compound; system; theory; remark; ΔrE for separately adsorbed species [eV]
the reaction Al(Me-amd)(C2H5)2* → Al(C2H5)2* + Me-amd* on Al-terminated NiAl(100); Me-amd: N,N'-dimethylacetamidinate; optB88-vdW//rev-vdW-DF2; "this method puts whole depositions too far uphill; a bond is so stretched that an adsorbate may be little more than its pieces"; 0.09